Computed values

Zr3Si2 (P4/mbm)
functional: DFT (PBE)
mean atomic volume: 18.7 Å³/atom

Ga2BAsSb2 (Imm2), (100) facet, 7.9 Å thin film
functional: DFT (PBEsol)
surface energy σ: 0.48 J m-2